a P vacancy with added H near the interface of Al2O3 on In-terminated InP(001), 2.0 Å into the InP from interface 1, the upper cation-terminated (001) face of InP against Al2O3
functional: HSE
remark: one site in one model; includes a wider rearrangement of the stack; its depth differs with its charge; not checked against measurements
Eb(H) at constant q = -1 (vs. free H atom, Eb > 0 means bound): 2.30 eV

V_O + H near the interface of a-Hf0.5Zr0.5O2 on a-SiO2, depth in a-Hf0.5Zr0.5O2 = 1.2 Å, relative to interface 1
functional: HSE
remark: one site in one model; a nearby site is lower; a lower state of another sort isn't counted; a lower structure may be missing; the passivant doesn't stay bonded at the defect; not checked against measurements
Eb(H) at constant q = +2 (vs. free H atom, Eb > 0 means bound): 1.19 eV

an O vacancy with added H near the interface of amorphous HfO2 on amorphous Al2O3, 1.9 Å into the amorphous Al2O3 from interface 1
functional: HISS
remark: one site in one model; a lower structure may be missing; the passivant doesn't stay bonded at the defect; not checked against measurements
Eb(H) at constant q = +2 (vs. free H atom, Eb > 0 means bound): 0.71 eV
Eb(H) at EF = EV of a-HfO2 (vs. free H atom, Eb > 0 means bound): 6.07 eV
Eb(H) at EF = midgap of a-HfO2 (vs. free H atom, Eb > 0 means bound): 2.89 eV

N on Si's site with added H near the interface of nitrided SiO2 on Si(001), 7.6 Å into the Si from interface 1
functional: HISS
remark: one site in one model; the passivant doesn't stay bonded at the defect; not checked against measurements
Eb(H) at constant q = 0 (vs. free H atom, Eb > 0 means bound): 3.01 eV
BE relative to gas-phase atomic H (EF − EV = 0 in Si, positive = favorable binding): 2.57 eV
Eb vs. free H atom (EF at Si midgap, positive if bound): 3.01 eV
H binding energy with respect to the isolated atom, Fermi energy at the conduction-band edge of Si (positive if binding is favourable): 2.83 eV

O dangling bond (backed by one Ge) with added H near the interface of GeO2 on Ge(110), depth in a-GeO2 = 1.6 Å, relative to interface 1
functional: r²SCAN
remark: one site in one model; the defect moves or rebonds away from this site; its rebonding leaves an atom further out short of a bond; a lower structure may be missing; not checked against measurements
Eb(H) at constant q = 0 (vs. free H atom, Eb > 0 means bound): 3.68 eV
BE relative to gas-phase atomic H (EF − EV = 0 in Ge, positive = favorable binding): 3.68 eV
Eb vs. free H atom (EF at Ge midgap, positive if bound): 3.68 eV
H binding energy with respect to the isolated atom, Fermi energy at the conduction-band edge of Ge (positive if binding is favourable): 3.68 eV

Cu on Ga's site with added H near the interface of amorphous SiO2 on amorphous InGaZnO4, 2.8 Å into the amorphous InGaZnO4 from interface 1
functional: HISS
remark: one site in one model; includes a wider rearrangement of the stack; not checked against measurements
Eb(H) at constant q = -1 (vs. free H atom, Eb > 0 means bound): 2.68 eV
Eb(H) at EF = midgap of a-InGaZnO4 (vs. free H atom, Eb > 0 means bound): 4.35 eV
energy required to remove the H atom to a free atom, with the Fermi level at the CBM of amorphous InGaZnO4: 2.60 eV

Ge vacancy with added H near the interface of pseudomorphic Si0.5Ge0.5 on Si(001), 3.5 angstroms inside the Si0.5Ge0.5 from interface 1
functional: r²SCAN
remark: one site in one model; not checked against measurements
Eb(H) at constant q = -1 (vs. free H atom, Eb > 0 means bound): 2.82 eV
Eb(H) at constant q = -2 (vs. free H atom, Eb > 0 means bound): 2.60 eV
binding energy relative to an isolated H atom with the Fermi level at midgap of Si0.5Ge0.5 (positive = bound): 2.81 eV
binding energy relative to an isolated H atom with the Fermi level at the conduction band minimum of Si0.5Ge0.5 (positive = bound): 2.61 eV

Si vacancy with added H near the interface of pseudomorphic Si0.75Ge0.25 on Si(001), located in Si, interface 1 at a distance of 3.4 Å
functional: HSE
remark: one site in one model; a nearby site is lower; a lower state of another sort isn't counted; not checked against measurements
Eb(H) at constant q = 0 (vs. free H atom, Eb > 0 means bound): 3.06 eV
E_bind(H) (relative to the isolated atom, εF at the VBM of Si0.75Ge0.25, positive if exothermic): 3.06 eV
binding energy relative to an isolated H atom with the Fermi level at midgap of Si0.75Ge0.25 (positive = bound): 3.06 eV

P on Si's site with added H near the interface of HfO2/SiO2 on Si(001), 7.2 Å into the Si from interface 1, the upper (001) face of Si against SiO2
functional: HSE
remark: one site in one model; not checked against measurements
Eb(H) at constant q = +1 (vs. free H atom, Eb > 0 means bound): 0.68 eV

defect complex of C_O and H near the interface of amorphous HfO2 on amorphous InGa3Zn2O8, depth in a-InGa3Zn2O8 = 6.8 Å, relative to interface 2
functional: HSE
remark: one site in one model; the defect moves or rebonds away from this site; an unsure charge correction; includes a wider rearrangement of the stack; not checked against measurements
energy required to remove the H atom to a free atom, with the Fermi level at the CBM of amorphous InGa3Zn2O8: 2.85 eV

V_O + H near the interface of a-ZrO2 on a-SiO2, depth in a-ZrO2 = 0.3 Å, relative to interface 1
functional: HSE
remark: one site in one model; not checked against measurements
Eb(H) at constant q = +1 (vs. free H atom, Eb > 0 means bound): 4.04 eV
Eb(H) at constant q = 0 (vs. free H atom, Eb > 0 means bound): 1.95 eV

Ca on Ga's site with added H near the interface of Al2O3 on GaN(0001), in the GaN, 3.3 Å away from interface 1 with Al2O3, gallium face (0001)
functional: HISS
remark: one site in one model; not checked against measurements
Eb(H) at constant q = +1 (vs. free H atom, Eb > 0 means bound): 3.30 eV
E_bind(H) (relative to the isolated atom, εF at the VBM of GaN, positive if exothermic): 4.23 eV

V_O + H near the interface of a-ZrO2 on a-Al2O3, depth in a-Al2O3 = 5.2 Å, relative to interface 1
functional: HSE
remark: one site in one model; not checked against measurements
Eb(H) at constant q = 0 (vs. free H atom, Eb > 0 means bound): 2.00 eV

C on O's site with added H near the interface of amorphous Al2O3 on amorphous InGaZnO4, 1.2 Å into the amorphous InGaZnO4 from interface 1
functional: HSE
remark: one site in one model; its depth differs with its charge; not checked against measurements
Eb(H) at constant q = -1 (vs. free H atom, Eb > 0 means bound): 3.24 eV

C on O's site with added H near the interface of amorphous HfO2 on amorphous InGaZnO4, 6.1 Å into the amorphous InGaZnO4 from interface 1
functional: HISS
remark: one site in one model; includes a wider rearrangement of the stack; an unsure charge correction; its depth differs with its charge; not checked against measurements
Eb(H) at constant q = +4 (vs. free H atom, Eb > 0 means bound): 0.18 eV

N_O-H complex near the amorphous Al2O3/bixbyite In2O3(001) interface, located in bixbyite-type In2O3 at a distance of 2.5 Å from interface 1
functional: r²SCAN
remark: one site in one model; includes a wider rearrangement of the stack; an unsure charge correction; the passivant doesn't stay bonded at the defect; its depth differs with its charge; not checked against measurements
Eb(H) at constant q = +5 (vs. free H atom, Eb > 0 means bound): 4.28 eV
Eb(H) at constant q = +4 (vs. free H atom, Eb > 0 means bound): 3.18 eV
hydrogen binding energy referenced to the isolated atom (Fermi energy at the center of the bixbyite In2O3 bandgap, positive if favorable): 3.79 eV

Al on Si's site with added H near the interface of nitrided SiO2 on 4H-SiC(11-20), 4H-SiC side, 2.1 Å from interface no. 1
functional: r²SCAN
remark: one site in one model; the passivant doesn't stay bonded at the defect; its depth differs with its charge; not checked against measurements
Eb(H) at constant q = -1 (vs. free H atom, Eb > 0 means bound): -0.14 eV

N dangling bond + H, backed by two Si, near the interface of Si3N4 on polar Al0.25Ga0.75N faces, N-face (000-1) Al0.25Ga0.75N/a-Si3N4 interface 2, 4.6 Å into the Si3N4
functional: HISS
remark: one site in one model; the defect moves or rebonds away from this site; a lower structure may be missing; not checked against measurements
E_bind(H) (relative to the isolated atom, εF at the VBM of Al0.25Ga0.75N, positive if exothermic): 3.37 eV

substitutional C on the Si site with added H near the Si3N4/Si(001) interface, located in Si, interface 1 at a distance of 3.8 Å
functional: r²SCAN
remark: one site in one model; not checked against measurements
Eb(H) at constant q = 0 (vs. free H atom, Eb > 0 means bound): 2.19 eV
BE relative to gas-phase atomic H (EF − EV = 0 in Si, positive = favorable binding): 3.12 eV
Eb vs. free H atom (EF at Si midgap, positive if bound): 2.74 eV
H binding energy with respect to the isolated atom, Fermi energy at the conduction-band edge of Si (positive if binding is favourable): 2.36 eV

S on Si's site with added H near the interface of HfO2/SiO2 on Si0.75Ge0.25(001) strained to Si, 2.5 Å into the Si0.75Ge0.25 from interface 1, the upper (001) face of Si0.75Ge0.25 against SiO2
functional: r²SCAN
remark: one site in one model; includes a wider rearrangement of the stack; not checked against measurements
Eb(H) at constant q = +1 (vs. free H atom, Eb > 0 means bound): 2.80 eV
E_bind(H) (relative to the isolated atom, εF at the VBM of Si0.75Ge0.25, positive if exothermic): 2.80 eV
binding energy relative to an isolated H atom with the Fermi level at midgap of Si0.75Ge0.25 (positive = bound): 2.80 eV

hydrogen–oxygen-vacancy complex in the vicinity of the Ge(001)–Al2O3 interface, depth 0.4 Å into a-Al2O3 above interface 1, the upper Ge(001) face
functional: HSE
remark: one site in one model; includes a wider rearrangement of the stack; the carrier is trapped on other atoms nearby; its rebonding leaves an atom further out short of a bond; not checked against measurements
Eb(H) at constant q = -1 (vs. free H atom, Eb > 0 means bound): 3.41 eV

F on N's site with added H near the interface of Si3N4 on the polar faces of GaN, in the GaN, 6.1 Å away from interface 1 with Si3N4, gallium face (0001)
functional: HSE
remark: one site in one model; not checked against measurements
Eb(H) at constant q = +2 (vs. free H atom, Eb > 0 means bound): 0.57 eV
Eb(H) at constant q = +1 (vs. free H atom, Eb > 0 means bound): 2.61 eV
E_bind(H) (relative to the isolated atom, εF at the VBM of GaN, positive if exothermic): 3.09 eV
binding energy relative to an isolated H atom with the Fermi level at midgap of GaN (positive = bound): 1.48 eV
binding energy relative to an isolated H atom with the Fermi level at the conduction band minimum of GaN (positive = bound): 1.72 eV

C on O's site with added H near the interface of amorphous Al2O3 on amorphous In3GaZn2O8, 2.3 Å into the amorphous In3GaZn2O8 from interface 1
functional: HSE
remark: one site in one model; a nearby site is lower; a lower state of another sort isn't counted; includes a wider rearrangement of the stack; its depth differs with its charge; not checked against measurements
Eb(H) at constant q = +4 (vs. free H atom, Eb > 0 means bound): 1.26 eV

(V_O + H) near the interface of amorphous SiO2 with overlying orthorhombic HfO2(100), located 0.3 Å inside the orthorhombic HfO2 layer from interface 1
functional: HSE
remark: one site in one model; the passivant doesn't stay bonded at the defect; its depth differs with its charge; not checked against measurements
Eb(H) at constant q = +2 (vs. free H atom, Eb > 0 means bound): 0.82 eV
Eb(H) at constant q = 0 (vs. free H atom, Eb > 0 means bound): 1.61 eV
binding energy (positive if bound) relative to a free H atom (Fermi level at the VBM of orthorhombic HfO2): 5.84 eV
binding energy (positive if bound) relative to a free H atom (Fermi level at mid-gap of orthorhombic HfO2): 2.82 eV

C on O's site with added H near the interface of amorphous HfO2 on amorphous In2O3, 2.3 Å into the amorphous In2O3 from interface 1
functional: HSE
remark: one site in one model; includes a wider rearrangement of the stack; an unsure charge correction; the passivant doesn't stay bonded at the defect; its depth differs with its charge; not checked against measurements
Eb(H) at EF = EV of a-In2O3 (vs. free H atom, Eb > 0 means bound): 4.91 eV
Eb(H) at EF = midgap of a-In2O3 (vs. free H atom, Eb > 0 means bound): 3.89 eV
energy required to remove the H atom to a free atom, with the Fermi level at the CBM of amorphous In2O3: 2.88 eV

Si on Ga's site with added H near the interface of pseudomorphic Al0.25Ga0.75N on GaN(0001), 4.2 Å into the Al0.25Ga0.75N from interface 1, the Ga face, (0001), of GaN against Al0.25Ga0.75N
functional: HSE
remark: one site in one model; the passivant doesn't stay bonded at the defect; its depth differs with its charge; not checked against measurements
E_bind(H) (relative to the isolated atom, εF at the VBM of GaN, positive if exothermic): 2.83 eV
binding energy relative to an isolated H atom with the Fermi level at midgap of GaN (positive = bound): 1.22 eV

an O vacancy with added H near the interface of amorphous Al2O3 on amorphous SiO2, 2.6 Å into the amorphous Al2O3 from interface 1
functional: HISS
remark: one site in one model; includes a wider rearrangement of the stack; not checked against measurements
Eb(H) at constant q = 0 (vs. free H atom, Eb > 0 means bound): 2.56 eV

defect complex of Sn_Zn and H near the interface of amorphous Al2O3 on amorphous InGaZn4O7, depth in a-InGaZn4O7 = 2.3 Å, relative to interface 1
functional: HSE
remark: one site in one model; its depth differs with its charge; not checked against measurements
Eb(H) at EF = EV of a-InGaZn4O7 (vs. free H atom, Eb > 0 means bound): 4.69 eV
Eb(H) at EF = midgap of a-InGaZn4O7 (vs. free H atom, Eb > 0 means bound): 3.45 eV
energy required to remove the H atom to a free atom, with the Fermi level at the CBM of amorphous InGaZn4O7: 2.22 eV

V_O+H near the a-Al2O3/SnO(001) interface, 2.7 angstroms inside the SnO from interface 1
functional: HISS
remark: one site in one model; not checked against measurements
Eb(H) at constant q = 0 (vs. free H atom, Eb > 0 means bound): 1.84 eV